Simulation summary

Dissolved Fe in ZrSi2 (Cmcm, orthorhombic) (rich limits set by the pure elements or spontaneous vacancies, ignoring other compounds) was studied in r²SCAN (remark: this method missed its lab check; may not be converged with the cell's size; this route is in doubt), where its Q (V_Zr mechanism, equilibrium, Zr-rich, from the most stable site) equals 9.98 eV and its Q (V_Zr mechanism, equilibrium, Si-rich, from the most stable site) equals 6.82 eV.